Crystal; Case; Theory; Remark; Result
isolated neutral Ne–Lu atom pair; lowest electronic state found, unrestricted calculation; scalar-relativistic Hartree-Fock; unlike r2SCAN's; "number of spin-up minus spin-down electrons with the atoms 0.7 Å apart 3; number of spin-up minus spin-down electrons with the atoms 0.8 Å apart 3; number of spin-up minus spin-down electrons with the atoms 0.9 Å apart 3"
cleavage of the MoF₃–H bond in gas-phase MoHF₃; -; PBE0-D3(BJ)//ωB97X-D3(BJ); not checked against measurements; bond dissociation energy D_0 2.36 eV